Calculated properties

Nb₄V₃Mo₄ (space group No. 12) by r2SCAN meta-GGA → unscreened plasma energy of free electrons 5.84 eV, least unscreened plasma energy over polarisations 5.37 eV, lowest plasmon 10.91 eV, plasmonic quality −ε1/ε2 at 633 nm 0.12, sunlight absorbed by an opaque piece 32 %, daylight through a 10 nm film 15 %
HfPt9Ga2 (space group P4/mmm) by r2SCAN meta-GGA → unscreened plasma energy of free electrons 3.52 eV, least unscreened plasma energy over polarisations 3.39 eV, lowest plasmon 21.42 eV, sunlight absorbed by an opaque piece 43 %, daylight through a 10 nm film 11 %, width of hyperbolic range 0.00 eV
SrAuGe (space group No. 47) by r2SCAN meta-GGA → unscreened plasma energy of free electrons 4.19 eV, least unscreened plasma energy over polarisations 3.31 eV, lowest plasmon 11.86 eV, plasmonic quality −ε1/ε2 at 633 nm 0.21, sunlight absorbed by an opaque piece 49 %, daylight through a 10 nm film 39 %
Ca₃Pd₃Ga₈ (space group No. 12) by r2SCAN meta-GGA → unscreened plasma energy of free electrons 3.59 eV, least unscreened plasma energy over polarisations 2.60 eV, lowest plasmon 13.45 eV, plasmonic quality −ε1/ε2 at 633 nm 0.28, sunlight absorbed by an opaque piece 36 %, daylight through a 10 nm film 20 %
Ga₃Al₂ (space group No. 2) by r2SCAN meta-GGA → unscreened plasma energy of free electrons 10.28 eV, least unscreened plasma energy over polarisations 9.36 eV, lowest plasmon 14.42 eV, plasmonic quality −ε1/ε2 at 633 nm 2.9, sunlight absorbed by an opaque piece 7 %, daylight through a 10 nm film 8 %
ScAu3Al2 (space group P63/mmc) by r2SCAN meta-GGA → unscreened plasma energy of free electrons 4.60 eV, least unscreened plasma energy over polarisations 2.21 eV, lowest plasmon 13.26 eV, plasmonic quality −ε1/ε2 at 633 nm 0.29, sunlight absorbed by an opaque piece 36 %, daylight through a 10 nm film 23 %
La₆Mg₂₂Al (space group No. 225) by r2SCAN meta-GGA → unscreened plasma energy of free electrons 2.02 eV, lowest plasmon 10.84 eV, plasmonic quality −ε1/ε2 at 633 nm 0.92, sunlight absorbed by an opaque piece 30 %, daylight through a 10 nm film 26 %, mean interband ε2 from 800 to 2500 nm 57
Sr₂CuAg₄Al₅ (space group No. 38) by r2SCAN meta-GGA → unscreened plasma energy of free electrons 3.10 eV, least unscreened plasma energy over polarisations 3.01 eV, lowest plasmon 11.19 eV, plasmonic quality −ε1/ε2 at 633 nm 0.15, sunlight absorbed by an opaque piece 40 %, daylight through a 10 nm film 20 %